| formula | space group | case | theory | remark | result |
|---|---|---|---|---|---|
| ZnIn₄N₄S | No. 160 | +1% biaxial strain parallel to (0001) | LDA | - | calculated band gap 0.0 eV |
| SnPb4S2Se3 | Imm2 | - | HSE06 | - | volume 28 Å³/atom |
| Pb4O2F2IBr | Cmm2 | - | HSE06 | - | density 7.809 g/cm³; mean distance to the nearest neighbour 2.585 Å; lattice constant a 5.887 Å; lattice constant b 13.47 Å; lattice constant c 5.930 Å; mean distance from I to its 20 nearest neighbours 3.876 Å |
| Ta₁₀ZrV | No. 12 | - | r2SCAN+rVV10 | - | volume 18 Å³/atom |
| YLa₂Ga₃ | No. 123 | - | HSE06 | - | elastic constant C33 91.45 GPa; elastic constant C44 49.70 GPa; Poisson's ratio (Hill average) 0.248; longitudinal speed of sound in a polycrystal 4.149 km/s; transverse speed of sound in a polycrystal 2.402 km/s; elastic Debye temperature 270.0 K |
| RbKAuBi | No. 11 | - | PET-OMAD-S (machine-learned potential) | without LO-TO splitting | highest zone-center phonon frequency 153 cm-1 |
| Ba₂SeF₂ | No. 139 | - | PBEsol | - | static dielectric constant 13 |
| BaMgGaSn₂ | No. 119 | - | HSE06 | without LO-TO splitting | highest zone-center phonon frequency 221 cm-1 |
| B19 VPt | No. 51 | - | MEAM (force field) | - | lowest optical phonon at the zone centre (negative if imaginary) 88.41 cm⁻¹ |
| CsFeF₆ | No. 166 | - | rSCAN | - | hole mass (harmonic mean over directions) 6.124 m_e; largest spin moment on one atom 2.514 μB |
| V4WRu | Cmmm | -1% biaxial strain in the (001) plane | r2SCAN | - | lowest optical phonon at the zone centre (negative if imaginary) 183.8 cm⁻¹ |
| HfTaNb2Ge2 | I4mm | - | r2SCAN | - | formation energy -0.5 eV/atom |